TiSi2, (001) film, about 7 Å thick, with Ta for the outermost Si / GGA-PBEsol / electron work function: 4.70 eV
In5GaTe6, sheet / GGA-PBEsol / ionization potential: 5.43 eV
LiAu3 in Pm-3m, (111) surface, 4.6 Å film / GGA-PBEsol / surface energy γ: 0.91 J m⁻²
4Hb-tantalum diselenide, As<sub>Se</sub> defect (site 1 of 2), 1 out of 24 / PBE+D3(BJ) / density of states within about 0.4 eV of the Fermi energy: 0.527 states/eV per atom
lithium chromate(V) in #31 / GGA-PBEsol / maximum local spin moment: 0.902 μB
Cu<sub>2</sub>ZrSc in #123 / MACE-MPA-0 (machine-learned potential) / V/N: 17.4 Å3/atom
cubic aluminum nitride (110) in #216, 10.8-Å-thick slab / r²SCAN / theoretical VBM–CBM gap: 3.11 eV [experiment: bulk AlN (zincblende, F-43m): band gap 5.4 eV (indirect)]
NiFe<sub>2</sub>Ru in #123 / LDA / theoretical VBM–CBM gap: 0.00 eV